According to HSE, AuAgCu (space group Imm2) has a lowest q = 0 optical phonon frequency ν_opt (minus sign if imaginary) of 88.25 1/cm.